First-principles data

crystal  space group  case  theory  remark  result
spinel CuTi₂S₄  Fd3̄m, no. 227  -  r2SCAN  doubtful  density of states within about 0.4 eV of the Fermi level 0.442 states/eV per atom
A15 Nb₃Pb  -  v_Pb×, 32-atom supercell  SCAN  -  density of states within about 0.4 eV of the Fermi level 1.106 states/eV per atom
Si3C  P-4m2  neutral Si vacancy (next to 4 Si), 32-atom cell  PBE  -  density of states within about 0.4 eV of the Fermi level 0.099 states/eV per atom
ordered Zr₀.₂₅Ti₀.₇₅N  Pm3̄m, no. 221  Zr_Ti×, 32-atom supercell  PBEsol  -  density of states within about 0.4 eV of the Fermi level 0.386 states/eV per atom
HfSTe  P1̄, no. 2  -  PBE+D3(BJ)  doubtful: it relaxed to a cell whose proportions differ from the given one's by over 8%  density of states within about 0.4 eV of the Fermi level 0.148 states/eV per atom
MnFePt₆  P4/mmm, no. 123  -  PBE  -  density of states within about 0.4 eV of the Fermi level 0.896 states/eV per atom; spin polarisation near the Fermi level -6.53 %; largest spin moment on one atom 3.822 μB
Ga3AlN2P2  P3m1  C substituting for N (next to 1 Al and 3 Ga), 1 in 8  PBEsol  -  density of states within about 0.4 eV of the Fermi level 0.101 states/eV per atom
Ti₈C₅  R3̄m, no. 166  -  LDA  doubtful: the average over energy may be far from the value at the Fermi level itself, and can even change the other way  density of states within about 0.4 eV of the Fermi level 0.517 states/eV per atom
CaCu₅  P6/mmm, no. 191  -  MS2  -  density of states within about 0.4 eV of the Fermi level 0.387 states/eV per atom
HfTh₃Pd₁₂  P3̄m1, no. 164  Hᵢ×, 32-atom supercell  r2SCAN  -  density of states within about 0.4 eV of the Fermi level 0.230 states/eV per atom
Sc2AuGaTe5  P3m1  neutral Te vacancy (site 3 of 5), 36-atom cell  rev-vdW-DF2  -  density of states within about 0.4 eV of the Fermi level 0.343 states/eV per atom
B₂NSb  P3m1, no. 156  -  PBE+rVV10L  -  density of states within about 0.4 eV of the Fermi level 0.232 states/eV per atom
nickel  I4/mmm, no. 139  Zn_Ni, 12.5% Zn doping, +1.5% biaxial strain in the (001) plane  PBE  -  density of states within about 0.4 eV of the Fermi level 1.325 states/eV per atom; spin polarisation near the Fermi level -48.68 %; net spin moment of the cell 3.203 μB; largest spin moment on one atom 0.502 μB
Mg₂LaNi  Cmcm, no. 63  -  r2SCAN  -  density of states within about 0.4 eV of the Fermi level 0.588 states/eV per atom
Ti₃NbAl₂C₂  P3m1, no. 156  S_C (next to 3 Nb and 3 Ti), 1 in every 8 substituted  r2SCAN+SOC  -  density of states within about 0.4 eV of the Fermi level 0.369 states/eV per atom
Sn4Ge7Si  P3m1  -  PBEsol  -  density of states within about 0.4 eV of the Fermi level 0.154 states/eV per atom
TaNb₂N₃  Amm2, no. 38  v_Ta×, 30-atom supercell  PBEsol  -  density of states within about 0.4 eV of the Fermi level 0.236 states/eV per atom
ordered Sn₀.₂₅Ge₀.₇₅  R3m, no. 160  As_Ge (next to 1 Ge and 3 Sn), 1 in every 21 substituted  PBE  doubtful  density of states within about 0.4 eV of the Fermi level 0.135 states/eV per atom
Pt₃Se₄S₂  R3, no. 146  v_S× (site 2 of 2), 36-atom supercell  PBE  -  density of states within about 0.4 eV of the Fermi level 0.241 states/eV per atom
FeCo₂  P3̄m1, no. 164  Pt_Fe, 11.1% Pt-doped  PBEsol  -  density of states within about 0.4 eV of the Fermi level 1.143 states/eV per atom; spin polarisation near the Fermi level -45.55 %; net spin moment of the cell 49.82 μB; largest spin moment on one atom 2.401 μB
ordered Mg₀.₈₇₅Zn₀.₁₂₅  P6̄m2, no. 187  -  PBE  doubtful  density of states within about 0.4 eV of the Fermi level 0.364 states/eV per atom
ScInGe₂Sb₂Te₈  R3m, no. 160  -  r2SCAN+rVV10  -  density of states within about 0.4 eV of the Fermi level 0.186 states/eV per atom
TaTiHf4Nb2Si8  Cmmm  -  PBEsol  -  density of states within about 0.4 eV of the Fermi level 0.498 states/eV per atom
HfPtSe₄  P3̄m1, no. 164  -  optB88-vdW  -  density of states within about 0.4 eV of the Fermi level 0.118 states/eV per atom